Calculated properties

At the HSE06 hybrid DFT level, a neutral K-on-Na antisite (site 1 of 2) in KNa4I5 in Immm (30-atom cell, from the pure elements) shows a formation energy of -0.32 eV.

According to r2SCAN+D3(BJ)-ATM, an isolated sheet of Ga₂SeS has a theoretical widest gap near the Fermi level of 2.661 eV and a theoretical gap between filled and empty levels of 2.661 eV.